1. non-crystalline Si3N4 with 4.3 surface NH2 and 4.3 surface NH per square nanometer, MoO2Cl2 adsorbed on a full inhibitor layer of hexafluoroacetylacetone (enol) (bound by Hhfac + NH2* → C5HO2F6* + NH3; 1.7 per nm²), surface cell area 1.16 nm²: r2SCAN+rVV10 (remark: one patch of a glass that a learned potential made; the slab has a lower form) shortest distance from the molecule's Mo to an inhibitor's F 3.06 Å, height of the precursor's Mo relative to the undisturbed layer's topmost non-H atom 0.3 Å, Q_Bader(adsorbate) 0.02 e